| formula | case | theory | remark | H(298 K) − ΣH(free reactants, 298 K) [kJ mol⁻¹] |
|---|---|---|---|---|
| reactant complex of the gas-phase ligand exchange Pt(MeCp)(CH3)3 + Al(CH3)3 → Pt(CH3)4 + Al(MeCp)(CH3)2 | in the singlet electronic state | PBE0-D3(BJ)//ωB97X-D3(BJ) | not checked against measurements | -15.1 |